ZrPo (space group #194), +1% uniaxial strain parallel to [1-100]; HSE06 hybrid DFT; lowest optical phonon at the zone centre (negative if imaginary): 95.18 cm⁻¹
MgTiCdGa (space group Pmmm); DFT (PBEsol); lowest optical phonon at the zone centre (negative if imaginary): 118.6 cm⁻¹
SrAu4Sn (space group F-43m); PET-OMat-S (machine-learned potential); lowest optical phonon at the zone centre (negative if imaginary): 10.98 cm⁻¹
C34H42N6NiS4 (space group P-1), at 1.5 GPa; rVV10 (remark: doubtful: the cell isn't fully relaxed); lowest optical phonon at the zone centre (negative if imaginary): 36.40 cm⁻¹
HfCuPb (space group #194); PET-OMat-S (machine-learned potential); lowest optical phonon at the zone centre (negative if imaginary): -74.58 cm⁻¹
Zn3Pb2S4Se (space group #119); SevenNet-l3i5+D3(BJ) (machine-learned potential); lowest optical phonon at the zone centre (negative if imaginary): -43.64 cm⁻¹
Na2H2Te (space group C2/c); PET-OMat-S (machine-learned potential); lowest optical phonon at the zone centre (negative if imaginary): 37.11 cm⁻¹
Pb2IrO4 (space group I4/mmm); MACE-MPA-0 (machine-learned potential); lowest optical phonon at the zone centre (negative if imaginary): -79.25 cm⁻¹